thermal ABC-type ALD of TiN (A = TiCl₄, B = NH₃, C = H₂) on N/Ti-terminated TiN(100), doses: 10 Pa for 2 s then 100 Pa for 10 s then 100 Pa for 10 s, with 5 s purges by a mean-field microkinetic model on optB88-vdW//rev-vdW-DF2 (worse than guessing on published processes) (remark: this model missed its lab check; the model lacks some of a nitride's states, so a lack of growth may be false; no growth of TiN; that may be false, as this functional puts deposition too far uphill) → net N growth per cycle (400 °C) 0.00 atoms/nm², net Ti growth per cycle (400 °C) 0.00 atoms/nm²
two-step thermal ALD of TaN (TaBr₅ pulse, then N₂H₄ pulse) on N-terminated ε-TaN(10-11), doses: 10 Pa for 2 s then 100 Pa for 10 s, with 5 s purges by a mean-field microkinetic model on optB88-vdW//rev-vdW-DF2 (worse than guessing on published processes) (remark: this model missed its lab check; the model lacks some of a nitride's states, so a lack of growth may be false; no growth of TaN; that may be false, as this functional puts deposition too far uphill) → net N growth per cycle (100 °C) 0.00 atoms/nm², net Ta growth per cycle (100 °C) 0.00 atoms/nm², net N growth per cycle (200 °C) 0.00 atoms/nm², net Ta growth per cycle (200 °C) 0.00 atoms/nm², net N growth per cycle (300 °C) 0.00 atoms/nm², net Ta growth per cycle (300 °C) 0.00 atoms/nm²